compound & space group & case & method & remark & ionization energy [eV] \\
\hline
boron nitride & P-6m2 & 2D form, number of layers: 2 & HSE & doubtful & 6.6 \\
Mg1 O2 Zn1 & C2/m & (100) surface, 12.9 Å thick film & AM05 & - & 4.9 \\
Bi1 Sb1 Te3 & Cm & 2D form, number of layers: 2 & LDA & - & 4.9 \\
Al2 P1 Sb1 & P3m1 & (11-20) surface, 12.3 Å thick film & HSE06@PBE & - & 5.1 \\
PdTeSe & P3m1 & (11-20) surface, 4.0 Å film & GGA-PBE & - & 4.5 \\
Lu1 N3 Sc2 & Immm & (010) surface, 6.9 Å thick film & LAK & - & 3.6 \\
Mn1 O4 V1 & P2$_{1}$/c & (001) surface, 7.3 Å thick film & GGA-PBE & - & 6.1 \\
Mo1 S1 Te1 & R3m & 2D form, number of layers: 2 & HSE06@PBE & doubtful & 3.6 \\
Bi1 S1 Sb3 Se3 Te2 & - & 2D form & HSEsol & doubtful & 6.2 \\
Ge3SSeTe & Cm & (010) surface, 8.0 Å film & GGA-PBE & - & 4.9 \\
Ge1 Si2 Sn1 & R3m & (11-20) surface, H-terminated 4.1 Å slab & GGA-PBE & - & 5.0 \\
ZrSiC2 & P63mc & (11-20) surface, 8.4 Å film & HSE06@PBE & - & 3.6 \\
Cd2 Hg1 Mg2 Se4 Te1 & C2 & (100) surface, 14.5 Å thick film & GGA-PBEsol & doubtful: the cells may differ in a second way, such as a distortion that only some of them made, so their differences needn't come from the stated change & 5.6 \\
Bi1 Sb1 Se1 Te2 & R3m & 2D form, number of layers: 2 & RPBE+D3 & doubtful & 4.8 \\
As2 Ba2 Cd1 & Cmc2$_{1}$ & (100) surface, 6.8 Å thick film & WC & - & 3.4 \\
Ga3Al2AsSb4 & Cm & (010) surface, 4.3 Å film & SCAN & - & 5.1 \\